Simulation summary

Crystal; Space group; Theory; Result
LaLi2; P6/mmm; PET-MAD-S 1.6 (machine-learned potential); ΔHf 0.08 eV atom⁻¹
ScSi2NbO8; I-4m2; MACE-MPA-0+D3(BJ) (machine-learned potential); "Voigt–Reuss–Hill shear modulus 90.87 GPa; polycrystalline Young's modulus (Hill) 238.3 GPa; stiffness matrix element C11 367.7 GPa; stiffness matrix element C12 78.83 GPa; stiffness matrix element C13 143.7 GPa; stiffness matrix element C33 452.5 GPa"